We ran r²SCAN on Al at the (11-24)[1-100] symmetric tilt grain boundary in hcp Ru (1.55 solute atoms per nm²) (remark: this method missed its lab check) and found that its segregation energy from its most stable site in bulk Ru (negative if bound) (most stable site) is -0.52 eV.